interface between CuSr and a-SiO₂ by r2SCAN with HSE06 band edges (remark: a learned potential made the glass; doubtful) → p-SBH 6.426 eV
F-43m InP(111)B on R-3m GaGeTe(0001) by r2SCAN+rVV10 → separation work 0.28 J/m2, shortest nearest-neighbor distance across the interface 3.82 Å, dipole potential step across the interface 1.07 eV
platinum(111)/ScAl₃N₄(010) [wurtzite (11-20)] by r2SCAN+rVV10 with HSE06 band edges (remark: this method failed a lab check: a barrier's change between two metals on one substrate) → n-SBH 2.97 eV, p-SBH 2.07 eV
silver aluminum sulfide (101) deposited on chromium nitride (100) by r2SCAN+rVV10 → separation work 1.38 J/m2, shortest nearest-neighbor distance across the interface 1.89 Å, dipole potential step across the interface 1.42 eV
nickel monoaluminide (110) deposited on palladium(100) by r2SCAN+rVV10 → separation work 4.18 J/m2, shortest nearest-neighbor distance across the interface 2.45 Å, V_CPD -0.32 eV
silicon(111)–ErPt₃ interface by r2SCAN with HSE06 band edges (remark: this method failed its lab check; 4f levels left out) → n-SBH 0.67 eV, p-SBH 0.45 eV
Ti₅Se₄(100)/scandium fluoride (110) by r2SCAN+rVV10 with HSE06 band edges (remark: this method failed a lab check: a barrier's change between two metals on one substrate) → n-SBH 1.01 eV, p-SBH 7.78 eV
a-Ga₀.₉Si₀.₁O₁.₅₅ in contact with gallium nitride by dielectric-dependent PBE0 (remark: a learned potential made the glass) → calculated Eg of the dielectric 5.164 eV
lanthanum indate (001) deposited on rhombohedral copper aluminum oxide (01-12) by r2SCAN+rVV10 → separation work 1.69 J/m2, shortest nearest-neighbor distance across the interface 1.84 Å, dipole potential step across the interface -1.21 eV
lead(111)/disilicon dinitride oxide (110) by r2SCAN+rVV10 with HSE06 band edges → n-SBH 4.16 eV
crystalline V3ZrN4 on amorphous Al2O3 by r2SCAN with HSE06 band edges (remark: a learned potential made the glass; doubtful) → p-SBH 4.881 eV
SiGe(100)–La₄Rh₃ interface by r2SCAN meta-GGA → interfacial energy -0.56 J/m2
rhodium(111) deposited on tetragonal hafnium oxide (101) by r2SCAN+rVV10 (remark: this method failed a lab check: work of separation) → separation work 1.57 J/m2
AlGaSb₂(001)–terbium interface by r2SCAN with HSE06 band edges (remark: this method failed a lab check: a barrier's change between two contacts on one III–V crystal; this method failed a lab check: a barrier's change between two nitrides or other such compounds on Si or Ge; 4f levels left out) → n-SBH -0.11 eV, p-SBH 0.95 eV
P63/m Ba4Ta2O9(0001) on I-42d ZnGeP2(101) by r2SCAN+rVV10 with HSE06 band edges → valence-band edge of Ba₄Ta₂O₉ above that of ZnGeP₂ -1.29 eV, conduction-band edge of Ba₄Ta₂O₉ above that of ZnGeP₂ 2.44 eV
tetragonal lead titanate (210) deposited on magnesium oxide (100) by r2SCAN+rVV10 → separation work 1.34 J/m2, shortest nearest-neighbor distance across the interface 1.97 Å, dipole potential step across the interface 0.77 eV